DFT results

Crystal & Case & Functional & Remark & Electronic energy of the third transition state relative to the separated reactants (C-O forms, Si-C breaks and O-O breaks) [kJ/mol] \\
\hline
peracetic-acid oxidation of the Si-C linkage in Si(OH)F₂-CH₂SiH₃, a molecular model of SiC or SiCO, in aqueous solution & 3 further explicit waters, etchant at 1 mol/L, multistep oxidation & ωB97M-V/SMD//B3LYP-D4 & this method missed its lab check; probably too high, as this functional overestimates saddles with a long O-O bond & 58.8 \\